## CuGa2Te4 [I-42m], neutral hydrogen in an interstitial position (H_i), relative to the pure elements, supercell of 35 atoms
r2SCAN meta-GGA results
formation energy: 0.39 eV

## SrMg11Ni [P-1], neutral N interstitial, 26-atom cell, from the pure elements
DFT (PBEsol) results
formation energy: -1.18 eV

## IrRh4Al5 [P4/mmm], neutral Al vacancy (site 3 of 3), 40-atom cell, from the pure elements
DFT (PBEsol) results
formation energy: 2.46 eV

## YTaCo4B4 [P4/mmm], neutral B vacancy (5-fold site), 40-atom cell, from the pure elements
r2SCAN meta-GGA results
formation energy: 3.26 eV

## Bi2Se3 [R-3c], neutral oxygen in an interstitial position (O_i), 30-atom supercell, Se-rich conditions
optB88-vdW results
remark: doubtful: it includes the strain energy of another functional's geometry
formation energy: -0.63 eV

## SrTe2 [Pnma], neutral tellurium-site vacancy (VTe) (7-fold site), 24-atom supercell, Sr-rich conditions
DFT-LDA results
remark: doubtful: it includes the strain energy of another functional's geometry
formation energy: -0.09 eV

## Ga3Al3P4As2 [Pm], neutral native aluminum interstitial (Al_i), relative to the pure elements, supercell of 24 atoms
DFT-LDA results
remark: doubtful: it includes the strain energy of another functional's geometry
formation energy: 2.52 eV

## Zr3Au2In [P4/mmm], neutral zirconium-site vacancy (VZr) (next to 8 Au and 4 Zr), relative to the pure elements, supercell of 24 atoms
PET-OMat-S (machine-learned potential) results
formation energy: 1.82 eV

## TiMo2Se2Te4 [P3m1], neutral Te vacancy (site 1 of 4), 36-atom cell, from the pure elements
MACE-MPA-0 (machine-learned potential) results
remark: doubtful: it includes the strain energy of another functional's geometry
formation energy: 2.13 eV

## RbNaIrF6 [P312], neutral native sodium interstitial (Na_i), relative to the pure elements, supercell of 27 atoms
PET-OMat-S (machine-learned potential) results
formation energy: -2.87 eV

## In3PAs2 [P21], neutral arsenic-site vacancy (VAs) (site 2 of 2), relative to the pure elements, supercell of 24 atoms
DFT-LDA results
remark: doubtful: it includes the strain energy of another functional's geometry
formation energy: 2.54 eV

## SnPtGe [F-43m], neutral germanium-site vacancy (VGe), relative to the pure elements, supercell of 24 atoms
MS-B86bl results
remark: doubtful: it includes the strain energy of another functional's geometry
formation energy: 0.58 eV